Computed values

crystal	system	functional	remark	result
Si dangling-bond defect backed by Ge, O and Si, one each, near the interface of HfO2/SiO2 on Si0.75Ge0.25(001) strained to Si	0.6 Å into the Si0.75Ge0.25 from interface 1, the upper (001) face of Si0.75Ge0.25 against SiO2, total charge 0, reaction: Si-H + H′2 → Si-H′ + HH′	HISS + transition-state theory with a kT/h prefactor	one path at one site in one model; an end point may not be fully relaxed; more than one step, with one saddle converged; the same calculation in HSE06 missed its lab check	log10 of the ZPE-corrected forward rate constant in s⁻¹ at 125 °C -12.0; log10 of the ZPE-corrected forward rate constant in s⁻¹ at 400 °C -1.6; log10 k_r (s⁻¹, ZPE-corrected, T = 125 °C) -15.7; log10 k_r (s⁻¹, ZPE-corrected, T = 400 °C) -3.8
AlN	C interstitial (C(i)), charge 0, spin 1, about Cs symmetry, nucleus: Al with 4 N at 1.81 to 1.87 Å, 2.81 Å from the atom with the most spin	HSE06	the ground state is unsure	aluminum-27 nuclear quadrupole coupling eQV_zz/h 6.46 MHz; quadrupolar asymmetry parameter η_Q 0.51; net spin within the atom's Voronoi cell 0.042 electrons; atomic s spin population ρ_s (PAW sphere) 0.009 electrons; integrated p spin density inside the atomic PAW sphere 0.016 electrons; N_d↑ − N_d↓ in the atom's PAW sphere 0.012 electrons